Computed values

Ba4Ga6As12Te (I-43m); r2SCAN+rVV10; ρ 5.83 g/cc; energy relative to competing phases 196 meV per atom; energy of cohesion 3.49 eV atom⁻¹